Calculated properties

When the (100) SrMgPtGa2 surface [Imm2] (slab thickness = 6.5 Å) is calculated with rev-vdW-DF2 (remark: doubtful: it includes the strain energy of another functional's geometry), the surface energy per unit area is 1.0 J/m^2.

We ran OFR2 on the (001) surface of Pd2Au [C2/c] (9.2 Å film) (remark: doubtful: it includes the strain energy of another functional's geometry) and found that its surface energy per unit area is 1.3 J/m^2.

We ran DFT-r2SCAN on the (101) Mg2Pd surface [I4/mcm] (slab thickness = 8.4 Å) and found that its surface energy per unit area is 1.1 J/m^2.

We ran SCAN+rVV10 on the (11-20) surface of Ga2Al2NP3 [P3m1] (9.2 Å film) (remark: doubtful: it includes the strain energy of another functional's geometry) and found that its surface energy per unit area is 0.6 J/m^2.